Crystal, System, Theory, Remark, Result
"ZrO2, polar orthorhombic phase (Pca21)", "(111) film, -3% biaxial strain, homogeneous switching with exchange of the polar and spacer layers", HSE06 on r2SCAN+rVV10 geometries, -, calculated band gap (at the transition state) 5.7 eV
Si(100)-(2×1):H with H–Si–Si–H dimers, "Cl atom (in BCl2; bonded to B; one of 2 alike) of the adsorbed product of the step Si-H* + BCl3 → Si-BCl2* + HCl, surface concentration Γ = 0.85 nm⁻²", PBEsol ΔSCF on r2SCAN+rVV10 geometries, not checked against measurements; the product may have lower forms, core-level Cl 2p3/2 binding-energy shift (relative to Cl bonded to B in gaseous BCl3) -2.22 eV
an O vacancy in amorphous In-Ga-Zn oxide (In:Ga:Zn = 3:2:1), "174-atom sample no. 7, Fermi level at the conduction band minimum, against ½O2", HISS, a learned potential made the glass; not checked against measurements, formation energy at the most stable site (charge +2) 3.21 eV; formation energy at the most stable site (charge 0) 2.75 eV
isolated neutral Co–Cu diatomic system, "pair energy minus the sum of the isolated-atom energies, lowest state found", scalar-relativistic Hartree-Fock, not checked against measurements, interaction energy (2 Å apart) 1.387 eV